r2SCAN+rVV10 predicts that the etch step (*Si)GeH2Cl → *SiCl + GeH2(g) (GeH2 leaving) on Si(111) with one H on each top Si atom (in-plane supercell area: 1.15 nm2) has a ΔE$_{ZPE}$ for the reaction to the separated products of -0.15 eV.
HISS gives a Ga vacancy with added 2 H near the interface of amorphous SiO2 on amorphous InGaZnO4 (model 2) (2.4 Å into the amorphous InGaZnO4 from interface 1) (remark: one site in one model; the defect moves or rebonds away from this site; includes a wider rearrangement of the stack; the same calculation in HSE06 missed its lab check) a (+3/+1) charge transition level above the VBM of amorphous InGaZnO$_{4}$ of 1.69 eV and a (+1/-1) charge transition level above the VBM of amorphous InGaZnO$_{4}$ of 1.79 eV.
hybrid DFT (HSE06) predicts that N-doped amorphous In-Zn-O (one N_O, In:Zn = 5:1) (O site originally coordinated by two Zn at 1.86 and 1.98 Å and one In at 2.04 Å) (remark: a learned potential made the glass; not checked against measurements, and a related check on crystals missed; the RPA puts such levels lower in energy; one site in one model) has a trap depth E$_{c}$ − E$_{t}$ (+1/-1) of -0.01 eV.
r2SCAN+rVV10 gives the band of the bend of OH bonded to Si (mixed with the motion of the slab's own bonds; Si-O stretch of OH bonded to Si; 2 modes per cell) at the reacting site before the step O-H* + Hf(NEtMe)4 → O-Hf(NEtMe)3* + HNEtMe on hydroxylated (101) face of α-cristobalite SiO$_{2}$ with 4.9 OH nm⁻² present as single silanols (slab model with a cell area of 1.6 nm²) (remark: not checked against measurements) a surface-normal component of the infrared intensity per cell of 2.3 km/mol.
PBE0-D3(BJ) predicts that gaseous InCp3 has a dipole moment of the molecule, μ of 0.07 D, a HOMO energy level of -6.32 eV, a calculated E$_{LUMO}$ − E$_{HOMO}$ of 4.97 eV, a ZPE of 652.2 kJ/mol, a standard entropy S° at 298 K of 552 J/(mol K) and an ω of the strongest IR band (harmonic) of 834 cm-1.
r2SCAN+rVV10 predicts that a full inhibitor layer of (diethylamino)trimethylsilane (bound by SiMe3(NEt2) → C4H10N* + SiC3H9*) on clean Mo(110) (surface cell area 1.54 nm², 1.3 molecules nm⁻²) (remark: this method missed its lab check on layers' densities and losses) has a mean ΔE$_{rxn}$ per molecule of -2.64 eV and a re-adsorption reaction energy of the least strongly bound molecule of -2.54 eV.
r2SCAN+rVV10 gives a surface O atom (bonded to H and 2 Ga; donating an H bond to O; 0.3 Å below the adsorbate-free surface's top heavy atom) beside reacted H2O2 (split into HO2 (on Zn) and H (on O)) on bare amorphous InGaZnO4 (coverage 0.86 per nm²) (remark: one small patch, and a learned potential made the glass; other products may be lower) an O-H bond distance of 1.00 Å, a shortest O–Ga bond length of 1.94 Å, a largest bond length d(O–Ga) of 1.95 Å and a H···A contact length of the donated hydrogen bond (A = O) of 1.73 Å.
r2SCAN+rVV10 gives the reaction Hf(NMe2)4 → Hf(NMe2)3* + NMe2* (Hf(NMe2)4 = tetrakis(dimethylamido)hafnium) at a full inhibitor layer of aniline (bound by aniline + OH* → C6H6N* + H2O; 4.2 per nm²), less one molecule per cell, on Cu2O(100) with 5.6 bridging OH per nm² (a model of copper's native oxide) (1.43 nm² cell) a reacting Hf-O distance at the transition state of 2.04 Å, a reacting N-Cu distance at the transition state of 1.99 Å and a reacting Hf-N distance at the transition state of 3.06 Å.
harmonic transition-state theory on rev-vdW-DF2 gives CH$_{3}$C(CH$_{2}$)CHC(CH$_{3}$)CH$_{2}$O* + O* → CH$_{3}$C(CH)CHC(CH$_{3}$)CH$_{2}$O* + OH* on Ru(0001) (remark: this method missed its lab check on barriers) a common logarithm of the rate constant of the forward reaction in s⁻¹ per site, at 200 °C and unit coverages of -0.4, a common logarithm of the rate constant of the forward reaction in s⁻¹ per site, at 300 °C and unit coverages of 2.1, a common logarithm of the rate constant of the forward reaction in s⁻¹ per site, at 400 °C and unit coverages of 3.9 and a log10(k$_{rev}$/s⁻¹) at 300 °C, per site at unit coverages of 3.2.
PBE0-D3(BJ)//ωB97X-D3(BJ) predicts that the ionizing collision of an electron with a free ClO$_{3}$F molecule producing ClO$_{3}$ + F⁺ + 2e (remark: not checked against measurements) has a 0 K thermochemical threshold energy of 20.08 eV.
PBE0-D3(BJ)//ωB97X-D3(BJ) predicts that dissociative electron attachment to gas-phase SnH$_{3}$ yielding SnH$_{2}$⁻ + H (remark: not checked against measurements) has a 0 K thermochemical threshold energy of 0.80 eV.
rev-vdW-DF2//r2SCAN+rVV10 predicts that the reaction SiHCl* → Si* + HCl(g) (elimination from an adsorbed fragment; the group's Cl leaves with one of its own H atoms) bridging neighbouring atoms of two dimers in one row (Ge and Ge) on otherwise H-terminated 1 ML Ge on Si(001)-(2×1) (2.36 nm² simulation cell) (remark: not checked against measurements) has an activation energy of 2.49 eV and an energy barrier of the reverse surface reaction, from adsorbed products of 0.83 eV.
DFT (r2SCAN) gives an O atom (bonded to 3 Ga; 2.84 Å from the defect) at an O vacancy holding two H (charge +2; as one H on metal and a hydroxyl; the missing O was bonded to 2 Ga and 1 Zn; nearest metals Ga at 1.7 Å, Ga at 2.1 Å, Zn at 2.2 Å, Zn at 3.3 Å and Zn at 3.5 Å) in amorphous Ga-Zn oxide (Ga:Zn = 1:1) (remark: such values missed their lab check; a learned potential made the glass) a ¹⁷O quadrupole coupling C_Q (eQV_zz/h) of 5.82 MHz and an asymmetry parameter of the nuclear quadrupole interaction of 0.16.
optB88-vdW//r2SCAN+rVV10 predicts that the reaction O-H* + Ru(acac)2(CO)2 → O-Ru(acac)(CO)2* + Hacac (Ru(acac)2(CO)2 = bis(acetylacetonato)dicarbonylruthenium) on β-Si$_{3}$N$_{4}$(0001) with 6.0 × 10¹⁴ cm⁻² OH and 6.0 × 10¹⁴ cm⁻² NH (1.50 nm² periodic slab model) (remark: not checked against measurements; the slab has a lower form) has an energy change of reaction from isolated reactants to adsorbed products of -0.37 eV, a reaction energy to the fully separated products, referenced to the separated reactants of 0.68 eV, a net reaction energy with reactants and products at infinite separation and the surface annealed of 0.41 eV and a desorption energy E$_{des}$ of the gas-phase product of 1.05 eV.
RPBE ΔSCF on r2SCAN+rVV10 geometries predicts that a Cl atom (in Cl3Ge; bonded to Ge) of reacted GeCl4 (split into Cl3Ge (on Ir) and Cl (on Ir)) on clean Ir(111) (adsorbed at an areal density of 0.98/nm²) (remark: its lab check passed, but had no case like this; other products may be lower; a charge-transfer final state, so the main line may lie higher) has an E$_{B}$(Cl 2p3/2) (E$_{F}$ = 0, calibrated to one experimental line) of 198.66 eV.
DFT (r2SCAN) predicts that hydrogen interstitial (H_i) in amorphous In-Zn oxide with In:Zn = 1:1 (H attached to In (1.75 Å) and a second In (1.90 Å), 2.31 Å from the closest O, charge state q = -1) (remark: a learned potential made the glass; this method's wavenumbers just missed their lab check) has a maximum harmonic vibrational wavenumber of H of 1843 cm-1 and a H Bader charge of -0.43 e.
r2SCAN+rVV10 gives a freestanding ZrO$_{2}$ membrane with (001) faces and 2 cation layers, derived from the polar oIII polymorph (Pca2_1) (c as the polar axis, each termination takes up 2 H$_{2}$O per cell of area 27 Å², terminations named for their as-cleaved polarity) (remark: not checked against measurements; the film left that phase as it relaxed, and what it became depends on the search) an excess normal force per unit width per face along the 5.06 Å cell edge (positive in tension) of -1.46 N/m, a surface excess stress per side of the slab, at right angles to the 5.06 Å cell axis (negative if compressive) of -1.70 N/m and an excess shear stress abs(σ$_{12}$) per slab surface (axis 1 along the 5.06 Å lattice vector) of 0.01 N/m.
harmonic transition-state theory on r2SCAN+rVV10//rev-vdW-DF2 predicts that the elementary step CH$_{2}$NH$_{2}$* + * → CHNH$_{2}$* + H* on Mo$_{3}$Si(110) with Si termination (remark: the same calculation in rev-vdW-DF2 missed its lab check on barriers) has a log10 of the forward rate constant in s⁻¹ at 200 °C of 3.3, a log10 of the forward rate constant in s⁻¹ at 300 °C of 4.9, a log10 of the forward rate constant in s⁻¹ at 400 °C of 6.1 and a log10(k$_{rev}$/s⁻¹) at 300 °C, per site at unit coverages of 9.2.
RPBE on rescaled r2SCAN geometries predicts that a free-standing 0.47 nm diameter [111] nanowire of W (Im-3m) (3 atoms per repeat) (remark: not checked against measurements) has an excess energy with respect to bulk at 0 K of 2.806 eV atom⁻¹ and an excess energy per unit nominal surface area at 0 K of 3.26 J/m².
RPBE//rev-vdW-DF2 gives the reaction ScCpCl* → Sc(Cp)* + Cl* on Sc/Si-terminated ScSi(010) (axes c < a < b) (remark: the program warned about an electronic state; the top lies below the separated reactants or products) a forward barrier E$_{a}$,fwd, referenced to the adsorbed reactant of 0.63 eV.
TASK on r2SCAN geometries predicts that InAs (F-43m) with Si replacing 3.7% of the As atoms (6.6×10²⁰ cm⁻³) (ordered neutral dopants, r2SCAN+rVV10 lattice parameters of the pristine host, spin-orbit coupling neglected) (remark: not checked against measurements) has a dopant-induced VB edge shift (host-core reference) of 0.127 eV, a spectral weight retained by the valence band edge of 92 %, a Si character at the top of the valence band of 5.5 %, a CBM shift upon doping, with host-core alignment of 0.112 eV, a conduction-band-edge spectral weight after doping of 97 % and a Si-projected weight of the conduction-band edge of 1.2 %.
harmonic transition-state theory on RPBE//rev-vdW-DF2 gives bond scission in CH$_{2}$CC* to give CH$_{2}$C* and C* on a β-Mo$_{2}$N(001) slab terminated by Mo and N atoms (remark: the program warned about an electronic state) a log10 of the forward rate constant in s⁻¹ at 200 °C of -2.1, a log10 of the forward rate constant in s⁻¹ at 300 °C of 0.8 and a log10 of the forward rate constant in s⁻¹ at 400 °C of 2.8.
ωB97M-V/SMD//B3LYP-D4 with no outer waters predicts that the neutral complex [CrF$_{2}$(OH)(H$_{2}$O)$_{3}$] in water (six-coordinate octahedral, total spin 3/2) has a WBI of the Cr-F bond of 0.45, a Cr-OH bond order (Wiberg) of 0.62, a smallest Cr–O(water) Wiberg bond index (WBI) of 0.23 and a maximum chromium–water bond order (Wiberg) of 0.29.
rev-vdW-DF2 predicts that the reaction SiN(CH3)2* → N(CH3)2* + Si* on Si-terminated NbSi2(10-12) (remark: this method missed its lab check; a lower path, on which other bonds change too, may exist) has a forward barrier E$_{a}$,fwd, referenced to the adsorbed reactant of 0.82 eV.
r2SCAN-D4/SMD//B3LYP-D4 gives the cleavage of the B–F bond of [B(OH)F$_{2}$-F]⁻ by OH⁻ in water (plus 3 explicit H2O, etchant conc. 1 M, proceeding directly with no adduct on a path other than the lowest found) (remark: this method missed its lab check; continuum solvation is poor at so high a charge) an overall free-energy barrier ΔG‡ (25 °C, largest climb from the reactants or any earlier minimum) of 120.8 kJ/mol.
HSE06 ΔSCF on r2SCAN geometries gives an In atom (neighbours O at 2.12, 2.14, 2.19, 2.20, 2.23 and 2.25 Å; nearest metal Zn at 3.17 Å) in amorphous In-Ga-Zn-O (In:Ga:Zn = 4:2:3) (quenched structure 1, no defects) (remark: not checked against measurements; a learned potential made the glass) an In 3d BE shift vs. mean In BE of the defect-free film of -0.50 eV.
hybrid DFT (HSE06) predicts that a La–H defect pair ($\mathrm{La_{Hf}}$–$\mathrm{H_{i}}$) in monoclinic hafnium dioxide (total magnetization (μB): 1 for q = -1, 0 for q = -2, metastable minimum for q = -1) (remark: one charge is never the lowest (negative U); such values missed their lab check) has a luminescence band width at 0 K for capture of an electron by the defect with charge -1 of 0.56 eV.
HSE06 at r2SCAN's lattice predicts that a C–F defect pair ($\mathrm{C_{Al}}$–$\mathrm{F_{O}}$) in corundum (aluminium oxide) (charge +2, C1 symmetry, local vibrational mode: the 3rd highest of 3, mostly of atoms other than the defect's C and F) (remark: its lab check passed, but had no case like this) has a ν$_{harm}$ of 1074 cm-1.
B2GP-PLYP-D3(BJ)//ωB97X-D3(BJ) gives gaseous CFCl3 (name: trichlorofluoromethane) a vertical ionization energy of 11.57 eV.
r2SCAN+rVV10 predicts that a freestanding Hf$_{0.5}$Zr$_{0.5}$O$_{2}$ membrane with (110) faces and 8 cation layers, derived from the polar oIII polymorph (Pca2_1) (polarized along c, alternating planes of hafnium and zirconium, 1 oxygen per 37 Å² of each face exchanged for 2 fluorine apiece) (remark: not checked against measurements) has an interlayer spacing between cation layers 1 and 2 (numbered from the surface, averaged over both faces) of 1.477 Å, an interlayer spacing between cation layers 2 and 3 (numbered from the surface, averaged over both faces) of 2.117 Å, an interlayer spacing between cation layers 3 and 4 (numbered from the surface, averaged over both faces) of 1.556 Å and an interlayer spacing between cation layers 4 and 5 (numbered from the surface, averaged over both faces) of 2.072 Å.
PBEsol ΔSCF on HSE06 geometries predicts that a Si atom (bonded to 3 Si at 2.36 to 2.49 Å; 2.1 Å from the defect's centre; 7.0 Å into the Si from the interface) at a Si vacancy (charge 0; 6.7 Å into the Si from the interface) in a stack of (110)Si/SiO$_{2}$ structure (remark: atoms' shifts narrowly missed their lab check; one small model of the interface; the frozen core made Si's shifts 12% too large in test molecules) has a Si 2p core-level binding-energy shift ΔE$_{B}$ from the average peak position inside the pristine silicon of 0.01 eV, an initial-state contribution to the Si 2p core-level shift relative to the mean line position inside the defect-free Si of 0.43 eV and a final-state contribution to the Si 2p core-level shift relative to the mean line inside defect-free Si of -0.42 eV.
HSE06 on r2SCAN geometries gives an In atom (neighbours O at 2.15, 2.22, 2.25, 2.26, 2.28 and 2.31 Å; nearest metal In at 3.31 Å; 4.7 Å from the defect) at an O vacancy (charge +1; the missing O was bonded to 3 In and 1 Ga; nearest metals Ga at 1.9 Å, In at 2.1 Å, In at 2.4 Å, In at 2.5 Å and In at 3.7 Å) in amorphous In-Ga oxide (In:Ga = 3:1) (remark: a learned potential made the glass; this form is never the stable one in HSE06) a s-projected atomic spin population (PAW sphere) of 0.004 electrons, a p spin population ρ$_{p}$ inside the atom's PAW sphere of 0.003 electrons and a d-orbital spin population in the atom's PAW sphere of 0.002 electrons.